First-principles data

Formula; Space group; Case; Theory; Remark; Result; observed
GeSc2SeTe3(010) slab; Imm2; 8.7 Å film; PBE; -; VBM depth below vacuum 4.4 eV; -
CdZn2MgO4; Pm; -; PBEsol+D3; doubtful: it includes the strain energy of another functional's geometry; mixing energy relative to MgZn3O4 and MgCd3O4 in the Amm2 structure 21.21 meV per atom; -
rock-salt MgO(110) slab; -; 8.9 Å film; r2SCAN; -; calculated smallest valence-to-conduction band gap at the same k-point 2.619 eV; bulk MgO (rock-salt, Fm-3m): band gap 7.8 eV (approximate)
Al3Ga2InN6; Pm; point defect N_Al (q = 0) (site 3 of 3), 24-atom cell, from the pure elements; PBEsol; -; ΔEf 8.4 eV; -
WS2; P6_3/mmc; -; PBE+D3(BJ); -; "length of lattice vector a 3.154 angstrom; unit-cell edge length c 12.13 angstrom; density 7.882 g/cm^3; average nearest-neighbour interatomic distance 2.407 angstrom; mean interlayer spacing ⟨d⟩ 6.065 angstrom"; a = 3.155, c = 12.35 Å (hexagonal), density 7.4 g/cm³
SnInAgCu(11-20) slab; P3m1; 6.4 Å film; PBEsol; -; DOS near EF (about ±0.2 eV) 0.399 states/eV per atom; -
WSSe; Cm; two-dimensional structure, 2 layers; LDA; doubtful; electron affinity (EA) 4.1 eV; -
Si2CGe(11-20) slab; P3m1; 3.5 Å film; PBE; -; E_surf 0.6 J/m2; -
ordered Ge0.75Si0.25(10-10) slab; P6_3mc; 13.9 Å film, hydrogen-capped; PBE; -; "slab thickness between the outermost non-H nuclei 12.72 angstrom; shortest distance between non-H atoms 2.422 angstrom"; -
GaLiCs2F6; P-3m1; -; r2SCAN; -; calculated bandgap 7.5 eV; -
wurtzite BN(10-10) slab; -; 6.6 Å film; PBE; -; VBM depth below vacuum 5.7 eV; -
In4Au; C2/m; -; r2SCAN+rVV10; -; DOS near EF (about ±0.2 eV) 0.377 states/eV per atom; -
InOBr; Pmmn; -; HSE06@PBE; -; calculated smallest valence-to-conduction band gap at the same k-point 3.292 eV; -
NbAlCSi; R3m; point defect Si_Al (q = 0), 28-atom cell, from the pure elements; PET-OMAD-S (machine-learned potential); -; ΔEf 0.4 eV; -
monoclinic CrCl3; -; -; vdW-DF; -; effective mass of electrons 2.24 m0; -
SnAgTeSe(11-20) slab; R3m; 4.2 Å film; WC; -; electron work function 5.0 eV; -